Simulation summary

## BaCaTe4 (P4/nbm)
PET-MAD-S 1.6 (machine-learned potential) results
remark: without LO-TO splitting
highest zone-center phonon frequency: 181 cm⁻¹

## PtTe2 (P-3m1), Sb substituting for Pt, 1 in 9
LDA results
remark: doubtful: it includes the strain energy of another functional's geometry
substitution energy: 1.6 eV

## Ca2HfO4(100) surface (Pbam), 5.7 Å thick
HSE06 results
surface energy: 1.5 J/m²

## Sc2In2AlN5 (R-3m), neutral Sc vacancy, 40-atom cell
r2SCAN results
mean outward shift of the defect site's first shell of neighbours: 0.124 Å
largest shift of a host atom: 0.155 Å